RbBaBiInO6 [#216] | r²SCAN | average volume per atom: 15 Å³ per atom
Be3CoSe4 [#215] | r²SCAN | largest site-resolved magnetic moment: 2.33 μ_B | volume magnetization μ_0M: 0.00 T | E(lowest non-FM order) − E(FM): -32 meV per magnetic atom